Formula	Symmetry	System	Method	Distance between F and its 2 nearest Al neighbours [angstrom]	Radial force constant kr between F and each of its 2 nearest Al neighbours [eV/Å²]	d(F–Al) for the 3rd–4th nearest Al atoms [angstrom]	Radial force constant per pair for the 3rd to 4th shortest F–Al distances [eV/Å²]	d(F–As) to the closest As atom [angstrom]	k_stretch(F–As) for the nearest As [eV/Å²]
zinc-blende AlAs	F-43m	interstitial F, charge -1	PBEsol	1.99	1.0	2.60	-1.0	2.81	2.8